Calculated properties

| crystal | symmetry | system | method | relative energy (fluorite-type polymorph taken as zero) [meV/atom] |
|---|---|---|---|---|
| CaF2 | Fm-3m | started as Immm | r²SCAN+D3(BJ) | 0.000 |